Calculated properties

CdHgZn3Se5 [Imm2, orthorhombic], (001) biaxial strain, ε = +1% / PBEsol+D3 / electron band mass: 0.06 m₀